{"formula": "rhombohedral Bi2Se3", "sg": "R-3m", "case": "Zn(i)", "xc": "HSE06 hybrid DFT", "nearest-neighbour Zn–Se distance, charge state +2 [angstrom]": 2.37}